DFT results

hydroxylated α-Al2O3(0001), with 15.3 bridging OH per nm², C atom (bonded to H, O and 2 C) of intact adsorbed AlMe2(OiPr), coverage 0.73 per nm² | r2SCAN ΔSCF on r2SCAN+rVV10 geometries (remark: its lab check passed, but had no case like this) | C 1s binding energy (referenced to the vacuum level of the adsorbate-free surface, calibrated to one measured line): 290.53 eV